According to PBE+D3(BJ), a sheet of InAl2GaSe6 (space group Cm) (1 layer) (remark: doubtful) has an ionisation energy of 5.7 eV. At the r²SCAN level, the (11-20) surface of alpha-GeTe (space group R3m) (12.5 Å film) shows a calculated bandgap energy of 0.7 eV. Measurements on bulk GeTe (R3m) find an optical gap of 0.8 eV (crystalline, approximate absorption edge, probably Burstein-shifted above the true gap). At the PBEsol level, YScIn2N4 (space group Cm) shows a hole effective mass (harmonic mean over directions) of 0.557 mₑ. According to PBEsol, Sb substituting for W (site 2 of 2) in WN (space group P63/mmc) (1 in 16) (remark: doubtful) has a substitutional energy of 3.9 eV.